{"formula": "a Ge vacancy near the interface of pseudomorphic Si0.5Ge0.5 on Si(001)", "case": "2.1 Å into the Si0.5Ge0.5 from interface 1, at a site bonded to 4 Si", "xc": "HSE06", "remark": "one site in one model; shallow levels aren't counted; a nearby site is lower; a lower state of another sort isn't counted", "q(EF = E_VBM), Si0.5Ge0.5 [e]": 0.00, "thermodynamically stable charge state at EF = E_CBM in Si0.5Ge0.5 [e]": -2}